[DFT (LDA)] ZrGeO4 (Cmmm, No. 65): effective mass of electrons = 0.36 m₀
[DFT (r2SCAN)] Pb4SSeTe2 (Pmm2, No. 25) (remark: doubtful: the result may have an error that comes from the set-up or the analysis): effective mass of electrons = 0.18 m₀
[DFT (PBE)] β-Si3N4, ε = -3% along [1-100], all other strain components zero: effective mass of electrons = 0.50 m₀ [expt.: Si3N4 (amorphous): electron mass = 0.5 m_e (film, approximate value)]
[PBE+D3] MgZn2Te3 (Imm2, No. 44): effective mass of electrons = 0.11 m₀
[DFT (PBEsol)] ScAlBi2 (R3m, No. 160) (remark: doubtful: the gap is so narrow that the bands may be inverted): effective mass of electrons = 0.04 m₀
[rev-vdW-DF2] Pb2ZrTiO6 (Pmm2, No. 25), (001) plane strained biaxially by -0.75% (remark: doubtful): effective mass of electrons = 1.07 m₀
[DFT (PBE)] BaSrZr2O6 (P4/mmm, No. 123), (110) plane strained biaxially by -0.8%: effective mass of electrons = 0.50 m₀
[DFT (PBE)] ordered Mg0.5Zn0.5O (P3m1, No. 156), (0001)-plane biaxial strain: +1.6%, cell clamped out of plane: effective mass of electrons = 0.27 m₀